Task: estimate the r2SCAN+rVV10 result for K$_4$BeP$_2$ (R$\bar{3}$m).
Answer: calculated Kane energy at the minimum direct band gap 0.00 eV